At the collision theory for hard spheres 5 Å across level, the gas-phase insertion pathway from ScCl3 + GeH2 to Sc(GeH2Cl)Cl2 (remark: not checked against measurements; no saddle was found, and the real rate may be far lower; may be far slower at low pressure) shows a log10 rate constant (upper bound, cm3 molecule-1 s-1, 100 °C, high-P limit) of -9.5, a log10 rate constant (upper bound, cm3 molecule-1 s-1, 200 °C, high-P limit) of -9.5, a log10 rate constant (upper bound, cm3 molecule-1 s-1, 300 °C, high-P limit) of -9.4 and a log10 rate constant (upper bound, cm3 molecule-1 s-1, 400 °C, high-P limit) of -9.4.
At the collision-limit rate theory on PBE0-D3(BJ)//ωB97X-D3(BJ) level, the gas-phase reaction InF3 + CH3CH2OH → In(CH3CH2O)F2 + HF (remark: the same calculation in ωB97M-V missed its lab check on rates; no saddle was found, and the real rate may be far lower; the pair may be trapped as a complex) shows a log10 rate constant (upper bound, cm3 molecule-1 s-1, 100 °C, high-P limit) of -12.1, a log10 rate constant (upper bound, cm3 molecule-1 s-1, 200 °C, high-P limit) of -11.6, a log10 rate constant (upper bound, cm3 molecule-1 s-1, 300 °C, high-P limit) of -11.4 and a log10 rate constant (upper bound, cm3 molecule-1 s-1, 400 °C, high-P limit) of -11.2.
According to collision-limit rate theory on CCSD(T)//ωB97X-D3(BJ), the gas-phase reaction RhCl(CO)2 + HBr → RhBr(CO)2 + HCl (remark: the same calculation in ωB97M-V missed its lab check on rates; no saddle was found, and the real rate may be far lower) has a log10 rate constant (upper bound, cm3 molecule-1 s-1, 100 °C, high-P limit) of -9.5, a log10 rate constant (upper bound, cm3 molecule-1 s-1, 200 °C, high-P limit) of -9.5, a log10 rate constant (upper bound, cm3 molecule-1 s-1, 300 °C, high-P limit) of -9.4 and a log10 rate constant (upper bound, cm3 molecule-1 s-1, 400 °C, high-P limit) of -9.4.
At the collision-limit rate theory on PBE0-D3(BJ)//ωB97X-D3(BJ) level, the gas-phase protolysis Ir(acac)(cod) + HN(CH3)2 → Ir(N(CH3)2)(cod) + Hacac (Hacac: acetylacetone (enol), acac: acetylacetonate, cod: 1,5-cyclooctadiene) (remark: the same calculation in ωB97M-V missed its lab check on rates; no saddle was found, and the real rate may be far lower) shows a log10 rate constant (upper bound, cm3 molecule-1 s-1, 100 °C, high-P limit) of -29.5, a log10 rate constant (upper bound, cm3 molecule-1 s-1, 200 °C, high-P limit) of -25.0, a log10 rate constant (upper bound, cm3 molecule-1 s-1, 300 °C, high-P limit) of -22.0 and a log10 rate constant (upper bound, cm3 molecule-1 s-1, 400 °C, high-P limit) of -19.9.
At the collision-limit rate theory on ωB97M-V//ωB97X-D3(BJ) level, the gas-phase protolysis Co(acac)2 + CH3CH(CH3)OH → Co(CH3CH(CH3)O)(acac) + Hacac (Hacac: acetylacetone (enol), acac: acetylacetonate) (remark: this method missed its lab check on rates; no saddle was found, and the real rate may be far lower) shows a log10 rate constant (upper bound, cm3 molecule-1 s-1, 100 °C, high-P limit) of -24.4, a log10 rate constant (upper bound, cm3 molecule-1 s-1, 200 °C, high-P limit) of -20.9, a log10 rate constant (upper bound, cm3 molecule-1 s-1, 300 °C, high-P limit) of -18.7 and a log10 rate constant (upper bound, cm3 molecule-1 s-1, 400 °C, high-P limit) of -17.1.